With vdW-DF3-opt1, we obtain for orthorhombic Sc2SrS2Se2 (Cccm, orthorhombic) a calculated energy band gap of 1.87 eV.

Calculations on Sr3NBi (Pm-3m) with GGA-PBEsol yield a cell parameter a of 5.179 Å, a density ρ of 5.807 g/cc, an average nearest-neighbor distance of 2.804 Å and a Bi–neighbour distance averaged over the 12 closest atoms of 3.662 Å. As measured, it has a = 5.207 Å (cubic antiperovskite).

With HSE06 hybrid DFT, we obtain for tetragonal Cu5TiSb (P4/mmm, tetragonal) (remark: without LO-TO splitting) an ω_max(Γ) of 244 1/cm.

Calculations on orthorhombic Na2Fr2TeSe (Imma, orthorhombic) with GGA-PBEsol yield a polycrystalline longitudinal elastic wave velocity vl of 2.328 km s⁻¹, a transverse elastic wave velocity in the polycrystal of 1.256 km s⁻¹ and a Debye temperature from elastic wave velocities of 125.3 K.

With HSE06 hybrid DFT, we obtain for tetragonal lanthanum orthotantalate (LaTaO4) (I4_1/a, tetragonal) (+3.6% (001) biaxial strain) a minimum optical phonon frequency ω_min at the Γ point (imaginary modes negative) of 86.62 1/cm.

Calculations on cubic CaNaP (F-43m, cubic) with r²SCANh yield a calculated energy band gap of 2.69 eV.

With r2SCAN meta-GGA, we obtain for tetragonal Zn2GeSiP4 (I-42m, tetragonal) a density ρ of 3.812 g/cc, an average nearest-neighbor distance of 2.301 Å, a cell parameter a of 5.320 Å, a c-axis lattice parameter of 10.94 Å and an average nearest-neighbor distance at the 4-coordinate P site of 2.326 Å.

Calculations on monoclinic bismuth disulfide (BiS2) (P2_1, monoclinic) with rVV10 yield a highest Γ-point phonon frequency of the simulation cell of 450.3 1/cm.